Simulation summary

Calculations on ordered Sc0.25Ga0.75N (P-6m2) (at 6 GPa) with HSEsol yield a calculated smallest valence-to-conduction band gap at the same k-point of 2.299 eV.

Calculations on ordered Hf0.25Zr0.75O2 (Amm2) (biaxial ε_∥ = -0.5%, (010) plane) with r²SCAN yield a calculated smallest valence-to-conduction band gap at the same k-point of 4.757 eV.